Calculated properties

[binary-encounter-Bethe (BEB) theory on Hartree-Fock orbitals with an ωB97M-V threshold] gaseous FeCl(CO), name: carbonylchloroiron (remark: not checked against measurements): total electron-impact ionization cross section at 12 eV = 0.294 Å², total electron-impact ionization cross section at 15 eV = 1.26 Å²
[binary-encounter-Bethe (BEB) theory on G0W0 levels//ωB97X-D3(BJ)] gaseous B(CF3), name: (trifluoromethyl)boron (remark: not checked against measurements): total electron-impact ionization cross section at 12 eV = 0.172 Å², total electron-impact ionization cross section at 15 eV = 0.508 Å², total electron-impact ionization cross section at 20 eV = 1.40 Å², total electron-impact ionization cross section at 30 eV = 3.43 Å², total electron-impact ionization cross section at 50 eV = 5.60 Å², total electron-impact ionization cross section at 70 eV = 6.46 Å²
[binary-encounter-Bethe (BEB) theory on G0W0 levels//ωB97X-D3(BJ)] gaseous ZrCl3(O2CH), name: trichloro(formato)zirconium (remark: not checked against measurements): total electron-impact ionization cross section at 12 eV = 0.0449 Å², total electron-impact ionization cross section at 15 eV = 2.12 Å², total electron-impact ionization cross section at 20 eV = 6.33 Å², total electron-impact ionization cross section at 30 eV = 12.3 Å², total electron-impact ionization cross section at 50 eV = 17.3 Å², total electron-impact ionization cross section at 70 eV = 18.6 Å²
[binary-encounter-Bethe (BEB) theory on Hartree-Fock orbitals with an ωB97M-V threshold] gaseous GaO, name: gallium monoxide (remark: not checked against measurements): total electron-impact ionization cross section at 12 eV = 0.336 Å², total electron-impact ionization cross section at 15 eV = 1.03 Å², total electron-impact ionization cross section at 20 eV = 2.08 Å², total electron-impact ionization cross section at 30 eV = 3.35 Å², total electron-impact ionization cross section at 50 eV = 4.42 Å², total electron-impact ionization cross section at 70 eV = 4.71 Å²